Q: What does PET-OMat-S (machine-learned potential) give for AgCuZnSiSe₄ (space group #82)?
A: The C44 is 29.56 GPa, the Poisson's ratio (Voigt–Reuss–Hill average) is 0.330, the speed of sound (longitudinal, polycrystalline) is 4.066 km/s, the transverse sound velocity vt of the polycrystalline aggregate is 2.049 km/s and the Debye temperature derived from elastic moduli is 239.3 K.

Q: What does DFT (PBEsol) give for CsBiS₂ (space group #160)?
A: The computed lowest direct bandgap is 1.473 eV.
Experimentally, CsBiS2 (β, CsSbS2 type, P21/c) has a band gap of 1.43 eV.

Q: What does DFT (PBEsol) give for NaAlAsH (space group #186) (at 3 gigapascals)?
A: The lowest Γ-point phonon frequency excluding acoustic modes (imaginary reported as negative) is 70.12 cm-1, the average high-frequency dielectric constant is 6.869, the n∞ (orientational average) is 2.621 and the refractive index difference ne − no is -0.470.

Task: estimate the HSE06 hybrid DFT result for PtSe (space group R3m).
Answer: lowest Γ-point phonon frequency excluding acoustic modes (imaginary reported as negative) 80.91 cm-1